DFT results

Ra2LaSbO6 (space group R-3) (-1.5% uniaxial strain along [11-20]) was studied in PBEsol, where its strain energy per atom equals 1.623 meV/atom and its uniaxial stress σ (positive in tension) equals -2.058 GPa.
Within PET-OMAD-S (machine-learned potential), RbScTe2 (space group P63/mmc) (+0.8% biaxial strain in the (0001) plane) is found to have a strain energy per atom of 0.751 meV/atom and an average in-plane stress (tensile positive) of 0.454 GPa.
Si7C (space group P-4m2) (+1% biaxial strain in the (001) plane, other dimensions held) was studied in CHGNet 0.3.0 (machine-learned potential) (remark: doubtful: it relaxed to a cell whose proportions differ from the given one's by over 8%), where its strain energy per atom equals 1.720 meV/atom and its average in-plane stress (tensile positive) equals 1.562 GPa.
Nb2V3Fe (space group R-3m) (+3% biaxial strain in the (0001) plane, other dimensions held) was studied in SevenNet-l3i5 (machine-learned potential), where its strain energy per atom equals 32.80 meV/atom and its average in-plane stress (tensile positive) equals 11.41 GPa.
KCuH2 (space group C2/m) (+2% uniaxial strain along [001]) was studied in PBEsol, where its strain energy per atom equals 0.704 meV/atom and its uniaxial stress σ (positive in tension) equals 0.760 GPa.
Within PET-OMAD-S+D3(BJ) (machine-learned potential), HfSnS4 (space group P-3m1) (+1% biaxial strain in the (0001) plane) is found to have a strain energy per atom of 2.012 meV/atom and an average in-plane stress (tensile positive) of 1.549 GPa.
A15 V3Si (space group Pm-3n) (+0.8% uniaxial strain along [111]) was studied in MACE-MPA-0 (machine-learned potential), where its strain energy per atom equals 0.480 meV/atom and its uniaxial stress σ (positive in tension) equals 1.512 GPa.
Ca3S2Te (space group P-3m1) (-2.25% biaxial strain in the (0001) plane, other dimensions held) was studied in r2SCAN, where its strain energy per atom equals 11.22 meV/atom and its average in-plane stress (tensile positive) equals -3.092 GPa.
Within MACE-MPA-0+D3(BJ) (machine-learned potential), Ga3P2As (space group P3m1) (+1.5% biaxial strain in the (0001) plane) is found to have a strain energy per atom of 4.967 meV/atom and an average in-plane stress (tensile positive) of 2.466 GPa.
Within PET-OMAD-S (machine-learned potential), TaW3 (space group Immm) (-2% biaxial strain in the (001) plane) is found to have a strain energy per atom of 17.54 meV/atom and an average in-plane stress (tensile positive) of -9.064 GPa.
Within r2SCAN, zincblende HgTe (+2.4% biaxial strain in the (001) plane, other dimensions held) is found to have a strain energy per atom of 10.10 meV/atom and an average in-plane stress (tensile positive) of 1.808 GPa.
BaCa3Ge8 (space group R32) (-1.5% uniaxial strain along [0001]) was studied in PBEsol, where its strain energy per atom equals 1.361 meV/atom and its uniaxial stress σ (positive in tension) equals -1.209 GPa.
In3Ga2P4As (space group Imm2) (-1.5% biaxial strain in the (001) plane) was studied in r²SCAN+rVV10, where its strain energy per atom equals 3.698 meV/atom and its average in-plane stress (tensile positive) equals -1.695 GPa.
GaAlBP3 (space group P3m1) (+0.75% biaxial strain in the (0001) plane) was studied in r2SCAN, where its strain energy per atom equals 1.274 meV/atom and its average in-plane stress (tensile positive) equals 1.587 GPa.
MgZnTe2 (space group P-4m2) (+0.5% biaxial strain in the (100) plane) was studied in LDA, where its strain energy per atom equals 0.310 meV/atom and its average in-plane stress (tensile positive) equals 0.418 GPa.
Within PBEsol, CuAlS2 (space group P63/mmc) (-1.2% uniaxial strain along [11-20]) is found to have a strain energy per atom of 0.917 meV/atom and a uniaxial stress σ (positive in tension) of -1.258 GPa.
C49-TiSi2 (-2% biaxial strain in the (100) plane) was studied in SevenNet-0 (machine-learned potential), where its strain energy per atom equals 5.868 meV/atom and its average in-plane stress (tensile positive) equals -3.280 GPa.
GaAl2N3 (space group P3m1) (-1% uniaxial strain along [0001]) was studied in MACE-MPA-0 (machine-learned potential), where its strain energy per atom equals 1.293 meV/atom and its uniaxial stress σ (positive in tension) equals -3.783 GPa.
Within PET-MAD-S 1.6+D3(BJ) (machine-learned potential), AgAuBr2Cl2 (space group P-1) (-3% biaxial strain in the (001) plane) is found to have a strain energy per atom of 3.304 meV/atom and an average in-plane stress (tensile positive) of -0.708 GPa.
Within r2SCAN, Ga2AlAs3 (space group P3m1) (+3.6% biaxial strain in the (0001) plane) is found to have a strain energy per atom of 29.99 meV/atom and an average in-plane stress (tensile positive) of 5.472 GPa.
In2Al4P3Sb3 (space group P3m1) (-3% biaxial strain in the (11-20) plane, other dimensions held) was studied in BEEF-vdW, where its strain energy per atom equals 21.76 meV/atom and its average in-plane stress (tensile positive) equals -4.506 GPa.
Lu2Si2O7 (space group C2/m) (-1.5% biaxial strain in the (100) plane) was studied in PBEsol, where its strain energy per atom equals 3.633 meV/atom and its average in-plane stress (tensile positive) equals -3.106 GPa.
NbGaF6 (space group P312) (+1.6% biaxial strain in the (0001) plane) was studied in rMS-RPBEl, where its strain energy per atom equals -0.332 meV/atom and its average in-plane stress (tensile positive) equals 0.143 GPa.
Within PET-OMAD-S+D3(BJ) (machine-learned potential), BeHgZn2S4 (space group R3m) (+0.75% uniaxial strain along [1-100]) is found to have a strain energy per atom of 0.236 meV/atom and a uniaxial stress σ (positive in tension) of 0.552 GPa.